{"compound": "hydroxylated α-Al2O3(0001) termination with 15.3 μ-OH/nm²", "system": "surface O atom (bonded to H and 2 Al, and to In of the adsorbate; donating 2 H bonds to O; 0.1 Å above the adsorbate-free surface's top heavy atom) beside intact adsorbed InMe3, coverage 0.73 per nm²", "method": "PBEsol ΔSCF on r2SCAN+rVV10 geometries", "remark": "its lab check passed, but had no case like this", "O 1s core-electron binding energy (CEBE) from the adsorbate-free substrate's vacuum level on a scale anchored to one measured line [eV]": 535.86, "O 1s CLS relative to the substrate component [eV]": 1.52}
{"compound": "OH-terminated amorphous SiO2 (4.1 OH nm⁻²)", "system": "surface O atom (bonded to H and Si, and to Al of the adsorbate; donating an H bond to O; 0.1 Å below the adsorbate-free surface's top heavy atom) beside intact adsorbed AlMeCl2, coverage 0.69 per nm²", "method": "PBEsol ΔSCF on r2SCAN+rVV10 geometries", "remark": "its lab check passed, but had no case like this; one small patch, and a learned potential made the glass; the surface is metastable, as it has a lower form", "O 1s core-electron binding energy (CEBE) from the adsorbate-free substrate's vacuum level on a scale anchored to one measured line [eV]": 539.19, "O 1s CLS relative to the substrate component [eV]": 1.03}
{"compound": "bare a-HfO2 surface", "system": "surface O atom (bonded to 2 Hf; 0.5 Å below the surface's top heavy atom; one of 2 alike)", "method": "r2SCAN ΔSCF on r2SCAN+rVV10 geometries", "remark": "its lab check passed, but had no case like this; one small patch, and a learned potential made the glass", "O 1s binding energy (referenced to the vacuum level, calibrated to one measured line) [eV]": 534.55, "O 1s CLS relative to the substrate component [eV]": -1.05, "O 1s initial-state shift vs. the substrate line [eV]": -1.06, "final-state term of ΔEB(O 1s) relative to the substrate peak [eV]": 0.01}
{"compound": "bare Si(100), with buckled dimers (p(2×2))", "system": "O atom (bonded to C, and to Si of the surface; O-C 1.20 Å, O-surface Si 1.95 Å) of intact adsorbed Cr(CO)6, coverage 0.85 per nm²", "method": "HSE06 ΔSCF on r2SCAN+rVV10 geometries", "remark": "its lab check passed, but had no case like this; less sure, as electrons probably drifted into a level that the hole pulls down", "O 1s core-electron binding energy (CEBE) from the adsorbate-free substrate's vacuum level on a scale anchored to one measured line [eV]": 538.71}
{"compound": "clean (0001) surface of ruthenium", "system": "O atom (in Cl2MoO; bonded to Mo, and to Ru of the surface) of the adsorbed product of the step MoO2Cl2 → MoOCl2* + O*, coverage 0.99 per nm²", "method": "RPBE ΔSCF on r2SCAN+rVV10 geometries", "remark": "its lab check passed, but had no case like this; the product may have lower forms", "O 1s core-level binding energy (CLBE, Fermi-level reference, aligned to one measured peak) [eV]": 530.21}
{"compound": "hydrogen-terminated 4H-SiC(0001) with a single Si–H bond on every outermost Si atom", "system": "O atom (in H2O, which has no bond to the surface; bonded to 2 H; accepting an H bond from O) of reacted H2O2 (split into OH (with H from the slab, on Si) and H2O (with no bond to the surface)), coverage 1.02 per nm²", "method": "r2SCAN ΔSCF on r2SCAN+rVV10 geometries", "remark": "other products may be lower", "O 1s core-electron binding energy (CEBE) from the adsorbate-free substrate's vacuum level on a scale anchored to one measured line [eV]": 539.29}
{"compound": "adsorbate-free CoSi2(111) cut to expose an intact Si-Co-Si sandwich layer", "system": "O atom (in OS; bonded to S, and to Si of the surface) of reacted SOCl2 (split into OS (on Co and Si) and 2 × Cl (on Co and Si)), coverage 0.91 per nm²", "method": "r2SCAN ΔSCF on r2SCAN+rVV10 geometries", "remark": "its lab check passed, but had no case like this; other products may be lower", "O 1s core-level binding energy (CLBE, Fermi-level reference, aligned to one measured peak) [eV]": 530.84}
{"compound": "bare amorphous InGaZnO4", "system": "surface O atom (bonded to Ga and In, and to Zn of the adsorbate; 1.0 Å below the adsorbate-free surface's top heavy atom; one of 2 alike) beside reacted ZnEt2 (split into C2H5Zn (on O) and C2H5 (on In)), coverage 0.86 per nm²", "method": "r2SCAN ΔSCF on r2SCAN+rVV10 geometries", "remark": "its lab check passed, but had no case like this; one small patch, and a learned potential made the glass; other products may be lower", "O 1s core-electron binding energy (CEBE) from the adsorbate-free substrate's vacuum level on a scale anchored to one measured line [eV]": 535.84, "O 1s CLS relative to the substrate component [eV]": -0.20, "O 1s initial-state shift vs. the substrate line [eV]": -0.36, "final-state term of ΔEB(O 1s) relative to the substrate peak [eV]": 0.16}